First-principles data

hydrogen-terminated Si0.5Ge0.5 (100)-(2×1) with singly capped dimer atoms, modified by adding 3.3 × 10¹⁴ cm⁻² of HF, recoil ejection of GeHSiF3 from the surface, T = 0 K, supercell area 1.22 nm², one trajectory following a 6.279 eV outward normal recoil of the whole GeHSiF3 species, with its Ge atom 3.13 Å deeper than the topmost atom and 2 Ge–Ge bonds to the surface by r²SCAN molecular dynamics => peak restoring force F_max on GeHSiF3 2.99 eV/Å, vertical displacement of GeHSiF3 at maximum force 1.03 Å, off-normal angle of the GeHSiF3 trajectory as it gets clear of the surface 12 degrees, in-plane COM kinetic energy of the outgoing GeHSiF3 as it escapes the surface 0.01 eV, kinetic part of the GeHSiF3 rovibrational energy at escape 0.83 eV, instantaneous kinetic energy of the substrate atoms as the GeHSiF3 breaks clear 0.65 eV